* defect complex of an oxygen vacancy and an added hydrogen atom near the a-La2O3/a-SiO2 heterointerface, 6.1 Å into the amorphous La2O3 from interface 1: HSE06 hybrid DFT (remark: one site in one model; the passivant doesn't stay bonded at the defect; includes a wider rearrangement of the stack; its depth differs with its charge; this method missed its lab check) (+3/+1) charge transition level above the a-La2O3 VBM 2.93 eV
* an O vacancy near the interface of amorphous La2O3 on amorphous HfO2, 0.5 Å into the amorphous La2O3 from interface 1, at a site bonded to 1 Hf + 3 La: HISS (remark: one site in one model; a lower structure may be missing; the same calculation in HSE06 missed its lab check) (+2/+1) charge transition level above the a-La2O3 VBM 3.81 eV